Calculated properties

GaN:Sr,Sn (12.5 and 12.5 cat%, respectively), layered hexagonal structure with the layers fixed flat, fully relaxed Ga36Sr6Sn6N48 supercell, one special quasi-random structure by r2SCAN+rVV10 => effective coordination number (ECN) of Ga 3.6, average bond length of Ga 1.964 Å, effective coordination number (ECN) of Sn 4.6, average bond length of Sn 2.119 Å, effective coordination number (ECN) of Sr 4.6, average bond length of Sr 2.401 Å
rhombohedral bismuth triselenide in R-3m, Au_i defect by DD-RSH-CAM => nearest-neighbour Au–Se distance, charge state +1 2.46 Å
a bilayer of α-In2Se3-type Ga2Te3 (fourfold side down) in AbBcA CbBaC stacking, sites lettered from the bottom, anions in capitals by rev-vdW-DF2 (remark: not checked against measurements; rough, as the gap is nearly or fully closed; a layer's own planes slip at some shifts, so it may keep its form only by symmetry; a negative gap means that bands overlap) => calculated band gap -0.04 eV
isolated Sn adatom on Re(0001) by DFT-PBEsol (remark: the same calculation in r2SCAN+rVV10 missed its lab check on barriers) => minimum activation energy for surface diffusion by hopping 0.123 eV
Mo3Si (trimolybdenum silicide) in Pm-3n, N bound to the Si vacancy, 4 Mo adjacent to N, one Mo atom relocated from its regular position to one of the Si sites by PBEsol on rescaled r2SCAN geometries (remark: not checked against measurements) => interstitial N–vacancy binding energy without zero-point correction (positive = attractive) 2.18 eV, E_b(N–vacancy) for interstitial N (positive = bound, incl. r²SCAN ZPE) 2.20 eV
dissociation step *CHC → *CH + *C on the (0001) facet of Ti5Si3 terminated by both Si and Ti by RPBE//rev-vdW-DF2 (remark: the program warned about an electronic state) => transition-state energy relative to the adsorbed reactant 2.16 eV
HfO2 in Pca21, W on Hf's site, net spin 2 μB at charge -2 and 1 μB at charge -3 by DD-r2SCAN (remark: one charge is never the lowest (negative U)) => (−2/−3) defect level above the top of the valence band 5.65 eV, (−2/−3) defect level below the bottom of the conduction band 1.22 eV
CH3CH2I* → C2H5* + I* on Mo(110) already carrying 10.7 × 10¹⁴ O adatoms/cm², supercell area of 1.12 nm² by harmonic transition-state theory on r2SCAN+rVV10//rev-vdW-DF2 (remark: the same calculation in rev-vdW-DF2 missed its lab check on clean surfaces' barriers; the layer has a lower arrangement that the search missed; the barrier may be too high, as the path starts above the reactants' lowest state; the layer rearranges into a higher form than its reference, and a lower one may exist) => log10(k_1/s⁻¹), forward step, T = 200 °C 5.6, log10(k_1/s⁻¹), forward step, T = 300 °C 7.0, log10(k_1/s⁻¹), forward step, T = 400 °C 7.9, log10 k_b (s⁻¹ per site, unit coverages) at 300 °C -6.8
reaction Sc(MeCp)* → Sc(cyclo[C(CH2)CHCHCHCH])* + H* on Sc/Si-terminated ScSi(010) (axes c < a < b) by optB88-vdW//rev-vdW-DF2 (remark: this method puts whole depositions too far uphill) => energy of reaction with all species adsorbed separately -0.38 eV
clean (001) surface of monoclinic WO3, ordered monolayer of the phosphonic acid C6H6F9O3P (R-PO(OH)2 → RPO3H* + H*, R = 1H,1H,2H,2H-perfluorohexyl, H* on a surface anion), 2-molecule cell, 3.69 molecules/nm² by BEEF-vdW on rev-vdW-DF2 geometries (remark: this kind of calculation missed its lab check; such changes were mostly too negative; protons moved, so the layer isn't quite the equation's product) => vacuum level shift ΔE_vac on coating, excluding band bending -0.29 eV
ZnEt2 adsorbed on β-Si3N4(10-10) with 4.5 NH2 and 4.5 NH per nm², undissociated, 0.76 molecules/nm² by r2SCAN+rVV10 => Bader net charge on the adsorbed molecule or its fragments -0.10 e, vacuum energy level shift on adsorption 0.19 eV
tungstenite (tungsten(IV) sulfide) in P63/mmc, V_S-V_W, 2H polytype, at the measured lattice, charge -2, atom: S with 2 W at 2.34 to 2.38 Å, 2.4 Å from the defect by DFT-r2SCAN (remark: the ground state's spin is unsure) => net Bader charge on S in the ground state -0.66 e, change in S Bader charge relative to the perfect crystal 0.02 e
4H-SiC in P63mc, interstitial Ru, net spin 0 μB at charge +2 and 1 μB at charge +1 by DD-r2SCAN => (+2/+1) defect level above the top of the valence band 2.20 eV, (+2/+1) defect level below the bottom of the conduction band 1.30 eV
HfO2/SiO2 on strained Si0.75Ge0.25(001) with the in-plane lattice constant of Si, Si atom (bonded to 1 O at 1.63 Å, 1 S at 1.99 Å and 2 Ge at 2.45 to 2.46 Å; bonded to the added S; 0.1 Å into the Si0.75Ge0.25 from the Si0.75Ge0.25/SiO2 interface at the channel's lower face) at a Si dangling bond (backed by two Ge and one O) with added S (charge 0; spin moment 1 μB; 0.8 Å into the amorphous SiO2 from the Si0.75Ge0.25/SiO2 interface at the channel's lower face) in a stack by PBEsol ΔSCF on HSE06 geometries (remark: atoms' shifts narrowly missed their lab check; one small model of the interface; the alloy is an ordered stand-in; the mean of any spin-split line; includes a move of the unpaired electrons, which photoemission may not show; the frozen core made Si's shifts 12% too large in test molecules) => Si 2p CLS vs. the mean BE in the defect-free Si0.75Ge0.25 interior 0.42 eV
amorphous ZrF4, ligand transfer F* + SiHCl(CH3)2 → Cl* + SiHF(CH3)2, which hands Cl to a top Zr atom (originally bonded to 6 F), 1.39 nm² cell by RPBE//r2SCAN+rVV10 (remark: not checked against measurements; one site of one small amorphous model) => binding energy of the reactant on the surface before reaction (negative if bound) 0.43 eV, energy of reaction between the separated reactants and the separated products 0.01 eV, ΔE_rxn (separated reactants → adsorbed products, before desorption) 0.27 eV, energy change on desorption of the gaseous product -0.26 eV
single Sn adatom at a square-microfacet (A-type) step on the Ir(111) surface by DFT-PBEsol => step attachment energy at the ascending step edge, relative to the terrace (negative if bound to the step) -1.188 eV
Ru(0001) slab with an ordered (2×2) overlayer of O adatoms in threefold hcp positions (¼ monolayer), Si atom (bonded to C and 3 Cl) of intact adsorbed SiMeCl3, adsorbed at an areal density of 0.99/nm² by RPBE ΔSCF on r2SCAN+rVV10 geometries (remark: its lab check passed, but had no case like this; at best metastable, as a reacted form is lower) => BE(Si 2p3/2) relative to the Fermi edge with single-line experimental calibration 102.64 eV
clean Al(111) surface, surface Al atom (bonded to 6 Al, and to Pt of the adsorbate; 0.7 Å above the adsorbate-free surface's top heavy atom) beside the adsorbed product of the step Pt(MeCp)Me3 → Pt(MeCp)Me2* + Me*, adsorbed at an areal density of 0.91/nm² by RPBE ΔSCF on r2SCAN+rVV10 geometries (remark: its lab check passed, but had no case like this; the product may have lower forms) => BE(Al 2p3/2) relative to the Fermi edge with single-line experimental calibration 72.74 eV, Al 2p3/2 binding energy shift relative to the substrate peak 0.09 eV
TiSi2 (titanium disilicide) in Fddd, substrate-free layer, 3.09 nm thick, parallel to the (010) plane, a < b < c, 45 atomic layers thick, both surfaces Si-terminated, cut 0.72 Å above the next Ti plane, T = 300 K, transport along [100] by DFT-r2SCAN (remark: not checked against measurements) => ballistic electrical conductance per unit transverse length 23.5 G₀/nm, ballistic conductance per unit cross-sectional area 0.589 ×10¹⁵ S/m², ratio of ballistic conductance per cross-sectional area to that of the bulk 0.880, relative conductivity σ/σ_bulk (constant-τ approximation, same τ for both) 0.691
O interstitial near the Al2SiO5/GaN(0001) interface, 0.0 Å into the amorphous Al2SiO5 from interface 2, the N face, (000-1), of GaN against Al2SiO5, bonded to 1 Al + 3 Ga at charge +2, bonded to 1 Ga + 2 Si at charge -2 by DFT-HSE06 (remark: one site in one model; a metastable level; this method missed its lab check; includes rebonding) => trap energy E_T − E_v in GaN band-edge reference, vertical transition -1 → 0 0.14 eV, E_relax after vertical transition (-1 → 0) 2.81 eV, configuration coordinate displacement ΔQ for the 0/-1 transition 4.2 amu^½ Å
α-cristobalite SiO2(101) with 4.9 single silanols per nm², reaction O-Si(SiCl3)Cl2* + tBuOH → O-Si(SiCl3)Cl(OtBu)* + HCl (co-reactant's ligand exchange; following O-H* + Si2Cl6 → O-Si(SiCl3)Cl2* + HCl; the grafted Si is bonded to one O of the surface; SiCl3 = trichlorosilyl), 1.63 nm² cell by HSE06-D3(BJ)//r2SCAN+rVV10 with a ωB97M-V cluster correction (remark: r2SCAN+rVV10 missed its lab check on barriers; a higher saddle may lie on the way) => energy barrier, largest rise from a minimum to a saddle point 0.64 eV, relative energy of the TS (separated reactants = 0) -0.21 eV, E_b,rev (largest rise from a minimum to a transition state) 0.59 eV, overall E_a (max. rise from any state to a later state, incl. desorption) 0.64 eV
O-site N near the a-HfO2/a-In3GaZn2O8 interface, at a depth of 6.4 Å in amorphous In3GaZn2O8 from interface 1, with 1 Ga, 2 In and 1 Zn nearest neighbors by HISS (remark: one site in one model; includes a wider rearrangement of the stack; not converged with the cell's size; its depth differs with its charge; the same calculation in HSE06 missed its lab check) => thermodynamic transition level ε(+5/+4) relative to the valence band maximum of amorphous In3GaZn2O8 1.30 eV, thermodynamic transition level ε(+4/+2) relative to the valence band maximum of amorphous In3GaZn2O8 1.74 eV
vapor-phase exchange reaction of MoF5 with SiH3N(CH3)2 yielding Mo(N(CH3)2)F4 and SiH3F by transition-state theory with Eckart tunneling on PBE0-D3(BJ)//ωB97X-D3(BJ) (ωB97X-V for some structures) (remark: not checked against measurements; overstated, as the saddle lies below the reactants) => log10 of the bimolecular rate constant in cm³/(molecule·s) at 100 °C (high-pressure limit) -9.8, log10 of the bimolecular rate constant in cm³/(molecule·s) at 200 °C (high-pressure limit) -11.0, log10 of the bimolecular rate constant in cm³/(molecule·s) at 300 °C (high-pressure limit) -11.9, log10 of the bimolecular rate constant in cm³/(molecule·s) at 400 °C (high-pressure limit) -12.5
C in Fd-3m, Be on C's site next to O on C's site, net spin 0 μB at charge 0 and 1 μB at charge -1 by DFT-r2SCAN => configuration coordinate displacement ΔQ for the 0/-1 transition 1.46 amu^½ Å, maximum ionic displacement between the 0 and -1 charge states 0.27 Å
octafluorocyclobutane adsorbed on fluorinated rutile SnO2(110), with 4.7 terminal F and 4.7 bridging F per nm², undissociated, 0.78 molecules/nm² by HSE06-D3//r2SCAN+rVV10 (remark: not checked against measurements; depends on the slab's thickness) => electronic adsorption energy ΔE_ads, exothermic negative -0.32 eV
β-ZrF4(100) slab, reaction Zr(CF3COO)* + F* + CF3COOH(g) → Zr(CF3COO)2* + HF(g) at a top Zr atom (originally bonded to 6 F), 1.54 nm² supercell by HSE06-D3(BJ)//r2SCAN+rVV10 (remark: not checked against measurements) => energy of reaction for ligand uptake 0.08 eV
amorphous Ga2O3, O atom (bonded to 3 Ga at 1.80 to 1.96 Å), pristine, quenched model 8 by r2SCAN with semicore states (remark: such values missed their lab check; a learned potential made the glass) => ¹⁷O quadrupolar coupling constant C_Q 5.24 MHz
aqueous conversion of [Cu(C6H15NO3)(H2O)]²⁺ (trigonal bipyramidal, doublet, ligand bound by 3 alcohol OH and 1 amine N, protonated at coordinated alcohol O ×3) to [Cu(C6H15NO3)(H2O)2]²⁺ (octahedral, doublet, ligand bound by 3 alcohol OH and 1 amine N, protonated at coordinated alcohol O ×3), balanced by liquid water; ligand, in any protonation state: triethanolamine by ωB97M-V/SMD//B3LYP-D4 with no outer waters (remark: not checked against measurements; a structure keeps a stray imaginary mode) => ΔG° at 25 °C -0.3 kJ/mol
(0001)-oriented wurtzite ZnO between shorted (111)-oriented copper electrodes, 8-cation-layer monodomain film, abrupt interfaces, face-centered cubic copper strained to match, polarization pointing from the first layer to the last by r2SCAN+rVV10 (remark: not checked against measurements) => out-of-plane polar off-centering of cations relative to anions in cation plane 7 0.64 Å, out-of-plane polar off-centering of cations relative to anions in cation plane 8 0.71 Å
stack of MoSe2, MoSe2 and WSe2 (bottom to top) in AbA BcB CbC stacking, sites labeled bottom to top, uppercase for anions and lowercase for cations, strained to the same lattice parameter by rev-vdW-DF2 (remark: not checked against measurements; sensitive to the choice of valence shells) => interlayer adhesion energy per interface 22.82 meV Å⁻²
amorphous 2:1:1 indium-gallium-zinc oxide, O atom (bonded to 2 In and 2 Zn at 1.99 to 2.21 Å), pristine, quenched model 8 by r2SCAN with semicore states (remark: such values missed their lab check; a learned potential made the glass) => ¹⁷O quadrupolar coupling constant C_Q -2.21 MHz
Ni2Si (dinickel silicide) in Pnma, B bound to the Si vacancy, B adjacent to 9 Ni by DFT-r2SCAN (remark: not checked against measurements) => interstitial B–vacancy binding energy without zero-point correction (positive = attractive) 2.95 eV, interstitial B–vacancy binding energy including zero-point energy (positive = attractive) 3.00 eV